harmonic transition-state theory on rev-vdW-DF2 predicts that the reaction Ni(Cp)* → Ni(cyclo[CCHCHCHCH])* + H* on Al/Ni-terminated NiAl(110) precovered with 3.2 I per nm² (0.94 nm² cell) (remark: this method missed its lab check on clean surfaces' barriers; the barrier may be too high, as the path starts above the reactants' lowest state) has a log10 k<sub>fwd</sub> (s⁻¹) at 200 °C of -6.9, a log10 k<sub>fwd</sub> (s⁻¹) at 300 °C of -3.5, a log10 k<sub>fwd</sub> (s⁻¹) at 400 °C of -1.1 and a lg(k<sub>rev</sub>/s⁻¹) at 300 °C, site-normalised, unit coverages of 4.3. transition-state theory on CCSD(T)//PBE0-D3(BJ) gives the gas-phase reaction BiH2(SMe) → BiH + MeSH (remark: not checked against measurements; the products need a change of spin) a log10[k∞(200 °C)/s⁻¹] of 0.5, a log10[k∞(300 °C)/s⁻¹] of 2.7 and a log10[k∞(400 °C)/s⁻¹] of 4.3. r2SCAN+rVV10//rev-vdW-DF2 predicts that the reaction tmm* → CH2C(CH)CH2* + H* on Si-terminated tetragonal MoSi2(112) (tmm: trimethylenemethane) (remark: not checked against measurements) has a reaction energy with each species adsorbed separately of -0.01 eV. HSE06 ΔSCF on r2SCAN+rVV10 geometries gives a surface Al atom (bonded to F and 3 N; 1.8 Å below the surface's top heavy atom; one of 6 alike) of AlN(0001) with a 3:4 ratio of adsorbed F to top-layer Al (remark: its lab check passed, but had no case like this; the slab has an unscreened polarization field; the slab's own field lowers the top's lines by roughly 0.55 eV against the substrate's) an Al 2p3/2 BE shift from the substrate signal of 0.67 eV. ωB97X-D3(BJ) predicts that gaseous Ga(allyl)Me⁻ (singlet, anion of: (allyl)(methyl)gallium) has a Ga partial atomic charge (Hirshfeld) of -0.13 e, a net Hirshfeld charge on the allyl ligand of -0.50 e and a Hirshfeld charge on the CH₃ ligand of -0.37 e. r2SCAN+rVV10 predicts that a polar o-phase (Pca21) HfO<sub>2</sub> (001) film with 2 layers of metal ions and vacuum on both sides (polar axis c, in-plane lattice relaxed, with areas as cut, bare, faces named by its polarization as cut) (remark: not checked against measurements; the film left that phase as it relaxed, and what it became depends on the search; the k-mesh can miss a band edge) has an ionization energy at the positive polar face of 8.75 eV, an IP (P⁻ surface) of 8.75 eV, an E<sub>vac</sub> − E<sub>CBM</sub> at the positive polar face of 3.15 eV, an EA (negative polar face) of 3.15 eV and a calculated VBM–CBM gap (counting any surface states) of 5.6 eV. BEEF-vdW on rescaled rev-vdW-DF2 geometries gives W replacing one Ni atom at a depth of 0.7 Å in Ni-terminated δ-Ni<sub>2</sub>Si(100) (axes b < a < c) (remark: the same calculation in rev-vdW-DF2 missed its lab check on pure metals) a segregation energy ΔE<sub>seg</sub> referenced to a like site 3.8 Å beneath the surface (negative values favour this site) of 0.54 eV. r2SCAN + T-matrix and Boltzmann transport predicts that the Nb<sub>C</sub> defect in carbon in Fd-3m (charge +1, Nb relaxed off the site, no free-carrier scattering, 1e20 defects/cm³) (remark: this method missed its lab check on dopants that give free carriers) has a lattice thermal conductivity (LTC) at T = 200 K of 694 W/m·K, a lattice thermal conductivity (LTC) at T = 400 K of 372 W/m·K and a lattice thermal conductivity (LTC) at T = 600 K of 334 W/m·K. HSE06 on r2SCAN geometries predicts that an O atom (bonded to 1 In and 3 Zn at 1.99 to 2.16 Å) in amorphous oxide with a metal composition of In:Ga:Zn = 2:1:3 (defect-free, quenched sample 1) (remark: such values missed their lab check; a learned potential made the glass) has a ¹⁷O quadrupolar coupling constant C_Q of -2.68 MHz. rev-vdW-DF2 on r2SCAN+rVV10 geometries gives single V atom on suspended 1H-MoS<sub>2</sub> monolayer with a 21.8° 5-7 tilt grain boundary having S-S bonds (remark: the same calculation in r2SCAN+rVV10 missed its lab check) an E<sub>sheet</sub> + E<sub>free</sub> atom − E<sub>sheet</sub>+atom at the most stable site of 7.31 eV, an energy of the transition state for crossing the sheet, with the free atom as zero of -5.05 eV, an energy at the global minimum site vs. adatom on the pristine sheet of -4.66 eV and an energy at the top of the pass-through path measured from the adatom state on the pristine monolayer of -2.40 eV. TASK predicts that V_N near the Si<sub>2</sub>N<sub>2</sub>O/Si(001) interface (4.6 Å into the amorphous Si2N2O from interface 2, at a site bonded to 3 Si) (remark: one site in one model; one charge is only metastable; the same calculation in HSE06 missed its lab check) has a thermodynamic charge-state transition energy (+1/0) from the top of the silicon valence band of 1.60 eV and a thermodynamic charge-state transition energy (+1/-1) from the top of the silicon valence band of 1.20 eV. r2SCAN+rVV10 predicts that an inhibitor layer of tris(dimethylamino)(methyl)silane (bound by SiMe(NMe2)3 → SiC5H15N2* + C2H6N*) on clean (110) surface of tungsten (1.48 nm² cell, 0.7 molecules per nm²) has a vdW surface coverage fraction of 0.49, a maximum pinhole diameter of 6.8 Å and a mean h<sub>top</sub> of the molecules, measured from the surface of 4.7 Å. r2SCAN + transition-state theory gives an O vacancy in amorphous In-Ga oxide (In:Ga = 2:1) (180-atom sample no. 2) (remark: a learned potential made the glass; not checked against measurements; the highest saddle's energy is only estimated) an Arrhenius activation energy of the defect diffusivity (q = +2, 100–400 °C) of 1.16 eV and a log D<sub>0</sub> (base 10, D<sub>0</sub> in cm²/s) from the Arrhenius relation D = D<sub>0</sub> exp(-E<sub>a</sub>/kT), q = +2, 100 to 400 °C of -1.5. HISS gives a single Cl-for-O substitution in an amorphous oxide with cation composition In:Ga:Zn = 3:2:1 (at an O site originally bonded to Ga at 1.82 Å, Zn at 1.88 Å, In at 2.14 Å, Fermi level at the conduction band minimum, against ½Cl2 and ½O2) (remark: a learned potential made the glass; not checked against measurements; one site in one model) a formation energy in charge state +1 of 2.33 eV and a formation energy in charge state -1 of 3.95 eV. ωB97X-D3(BJ) gives the gas-phase reaction HfI4 + HOSiH2OSiH2OH → Hf(OSiH2OSiH2OH)I3 + HI (path: proton relay through the neighboring OH; second reactant: a molecular model of a pair of neighbouring silanols; surface modeled: silica) an entropy of the singlet transition state for step 2 of 2 relative to the separated reactants at 298 K and 1 bar of -190.3 J/(mol K) and a ΔZPE‡ relative to separated reactants (singlet path, step 2 of 2) of -9.9 kJ mol⁻¹. ωB97M-V//r2SCAN+rVV10 gives the reaction O-H* + HfCp(NMe2)3 → O-Hf(NMe2)3* + CpH (first ligand exchange) on silanol-terminated SiO<sub>2</sub>(101) in the α-cristobalite structure, α<sub>OH</sub> = 4.9 OH/nm² (single silanols only) (1.63 nm² cell) (remark: r2SCAN+rVV10 missed its lab check on barriers; a higher saddle may lie on the way; includes a rearrangement after desorption) a ΔE‡_overall, largest rise from any state to a subsequent one, desorption step included of 1.08 eV. r2SCAN-D4//PBE0-D3(BJ) predicts that the gas-phase reaction ZrCp(NMe2)3 + HF → ZrCpF(NMe2)2 + HNMe2 (remark: not checked against measurements; the reactants first form a complex; the barrier from the reactants' complex may be much higher) has a single-step enthalpy barrier at 298 K from separated reactants of -63.3 kJ mol⁻¹. DD-PBE0 gives F_O in a-Ga<sub>2</sub>O<sub>3</sub> (at an O site originally bonded to Ga at 1.86 Å, Ga at 1.94 Å, Ga at 2.05 Å, Ga at 2.08 Å) (remark: a learned potential made the glass; not checked against measurements; one site in one model; a lower form of another sort isn't counted) an incorporation energy of ½F<sub>2</sub> into the O vacancy (initial charge 0, final charge +1, Fermi energy at the CBM, negative if exothermic) of -2.83 eV and an incorporation energy of ½F<sub>2</sub> into the O vacancy (initial charge +2, final charge +1, Fermi energy at the CBM, negative if exothermic) of -4.97 eV. r2SCAN+rVV10 predicts that a lone Si adatom on the bare (010) face of NiSi (space group No. 62 in the Pnma setting, b shortest) (remark: the thin slab distorts; the surface is metastable, as it has a lower form) has a nearest-neighbor Si distance at the saddle point of the minimum-barrier hop of 2.24 Å, a height h at the TS of the most favorable hop, above the top atom of the clean surface of 1.17 Å, a q<sub>Bader</sub>(TS), lowest-barrier hop of -0.08 e and an absolute value of the Hirshfeld-projected spin moment on the adatom, easiest-hop TS of 0.00 μ_B. B2GP-PLYP-D3(BJ)//ωB97X-D3(BJ) gives Cl⁻ formation from gaseous SnCl(OH)<sub>2</sub> by electron-induced ion-pair dissociation, leaving Sn(OH)<sub>2</sub>⁺ (remark: not checked against measurements) a thermochemical threshold at 0 K of 7.71 eV. harmonic free energies on rev-vdW-DF2 predicts that PF<sub>3</sub>/RuAl(100) adlayer system with Al termination (1.07 nm² cell) (remark: not checked against measurements; rough, and ignores reactions; a lower bound, as no denser layer was counted) has an equilibrium coverage at 200 °C and 10 Pa PF<sub>3</sub> of 2.8 per nm². r2SCAN-D4//ωB97X-D3(BJ) predicts that the gas-phase dissociative electron attachment e⁻ + ReO2(OH) → ReO2⁻ + OH (remark: not checked against measurements) has a thermochemical threshold at 0 K of 2.89 eV. DFT-r2SCAN predicts that an O atom (bonded to 2 Ga and 1 Zn; 3.08 Å from the defect) at an O vacancy (charge +2; the missing O was bonded to 2 Ga and 1 Zn; nearest metals Zn at 2.2 Å, Ga at 2.3 Å, Ga at 2.3 Å, Ga at 3.0 Å and Ga at 3.2 Å) in amorphous oxide with a metal composition of In:Ga:Zn = 1:2:1 (remark: not checked against measurements; a learned potential made the glass; without the cell's charged background, about 0.2 eV higher per unit of positive charge; with the core hole its sign may differ) has an initial-state ΔBE(O 1s) vs. the O mean in the defect-free film of 0.24 eV and a defect-induced initial-state shift in the O 1s binding energy of the same atom of 0.36 eV. r2SCAN + T-matrix and Boltzmann transport predicts that the Mo<sub>C</sub> defect in 4H-carborundum (4H polytype, hexagonal (h) C site, charge +2, Mo relaxed off the site, like an interstitial beside a vacancy, no free-carrier scattering, 1e20 defects/cm³) (remark: this method missed its lab check on dopants that give free carriers; the defect's scattering is probably a little low) has a mean phonon-defect scattering rate τ⁻¹ at 2 THz from the force-constant perturbation V<sub>K</sub> alone of 0.72 ns⁻¹, a mean phonon-defect scattering rate τ⁻¹ at 3 THz from the force-constant perturbation V<sub>K</sub> alone of 4.9 ns⁻¹, a mean phonon-defect scattering rate τ⁻¹ at 4 THz from the force-constant perturbation V<sub>K</sub> alone of 36 ns⁻¹, a mean phonon-defect scattering rate τ⁻¹ at 6 THz from the force-constant perturbation V<sub>K</sub> alone of 94 ns⁻¹, a mean phonon-defect scattering rate τ⁻¹ at 8 THz from the force-constant perturbation V<sub>K</sub> alone of 180 ns⁻¹ and a mean phonon-defect scattering rate τ⁻¹ at 12 THz from the force-constant perturbation V<sub>K</sub> alone of 190 ns⁻¹.